CaCu5-type lanthanum pentanickel / r²SCAN / magnetic moment 0.28 μB/atom
BiAsCr2O6 (R3) / GGA-PBE / magnetic moment 0.60 μB/atom